Task: estimate the r²SCAN result for TiCoNi6 (P4/mmm).
Answer: lattice parameter along the a axis 5.008 angstrom and lattice parameter c 3.528 angstrom